DFT results

We ran PBEsol on r²SCAN geometries on Al substituted at the W position in non-crystalline W2C (average over sites) (remark: not checked against measurements; a learned potential made the glass) and found that its E_sub (vs. bulk Al and bulk W) is 0.04 eV. We ran rev-vdW-DF2 on a substitutional Si atom in the top layer of Ir(100) (remark: this method missed its lab check on pure metals; the real surface reconstructs, unlike this one) and found that its E_f(Si_Ir) with respect to solid Si and Ir is -1.19 eV and its segregation energy E_seg with respect to the same type of site at a depth of 3.8 Å (negative if this site is favoured) is -1.06 eV. When Sn in place of one Si atom 0.5 Å below the Si-terminated tetragonal WSi2(112) surface is calculated with BEEF-vdW on rescaled rev-vdW-DF2 geometries (remark: the same calculation in rev-vdW-DF2 missed its lab check on pure metals), the substitutional defect formation energy with chemical potentials from solid α-Sn and solid Si is 0.22 eV and the segregation energy E_seg with respect to the same type of site at a depth of 4.4 Å (negative if this site is favoured) is -2.00 eV. We ran BEEF-vdW on rescaled rev-vdW-DF2 geometries on Co/Si-terminated CoSi(100) with one Co atom 4.3 Å below the surface replaced by Mg (remark: the same calculation in rev-vdW-DF2 missed its lab check on pure metals; the clean slab may be magnetic) and found that its substitution energy of Mg for Co relative to solid Mg and ferromagnetic bulk Co is 2.28 eV. When P substituting for one Al atom in the top layer of Al/Ir-terminated IrAl(110) is calculated with BEEF-vdW on rescaled rev-vdW-DF2 geometries (remark: the same calculation in rev-vdW-DF2 missed its lab check on pure metals), the ΔE for host + PH3(g) → host with P in place of one Al + 3/2 H2(g) + Al(s) is 0.87 eV and the segregation energy E_seg with respect to the same type of site at a depth of 4.4 Å (negative if this site is favoured) is -1.75 eV. When the Cu(100) slab with a single Pt-for-Cu substitution at 1.8 Å depth is calculated with rev-vdW-DF2 (remark: this method missed its lab check on pure metals), the E_f(Pt_Cu) with respect to solid Pt and Cu is -0.48 eV and the segregation energy E_seg with respect to the same type of site at a depth of 5.4 Å (negative if this site is favoured) is 0.08 eV. We ran RPBE on rescaled rev-vdW-DF2 geometries on F in place of one Al atom in the top plane of the Al/Rh-terminated RhAl(110) surface (F relaxes off the site) (remark: the same calculation in rev-vdW-DF2 missed its lab check on pure metals; metastable, as the impurity lies over 1 eV lower away from the site) and found that its reaction energy for substituting F for Al, consuming HF(g) and yielding ½ H2(g) and Al(s) is 2.81 eV and its segregation energy E_seg with respect to the same type of site at a depth of 4.3 Å (negative if this site is favoured) is -2.38 eV. When As substituting for one Ti atom at a depth of 1.8 Å in Si-terminated C54 TiSi2(111) (shortest axis a, longest axis c, arsenic relaxes out of the lattice site) is calculated with r²SCAN+rVV10 on rescaled rev-vdW-DF2 geometries (remark: the same calculation in rev-vdW-DF2 missed its lab check on pure metals; the clean surface is partly reconstructed; metastable, as the impurity lies lower away from the site), the ΔE for host + AsH3(g) → host with As in place of one Ti + 3/2 H2(g) + Ti(s) is 2.62 eV and the segregation energy E_seg with respect to the same type of site at a depth of 4.7 Å (negative if this site is favoured) is -1.48 eV.